DFT results

formula & symmetry & system & theory & result & observed \\
\hline
Ta2CS & P63/mmc & - & r2SCAN+rVV10 & net magnetization 0.00 Bohr magnetons per atom & - \\
lanthanum sulfide iodide & P4/nmm & - & r2SCAN+D4 & density 5.36 g/cm^3; formation energy with respect to competing phases 22 meV atom⁻¹ & LaSI (orthorhombic, Pbca): density 5.18 g/cm³ (X-ray density) \\
Al2H3F3 & R32 & - & HSE06 & theoretical lowest direct bandgap 5.58 eV & - \\
CsLa3SbTe & Immm & treated as non-magnetic & PBE & enthalpy of formation -0.95 eV atom⁻¹ & - \\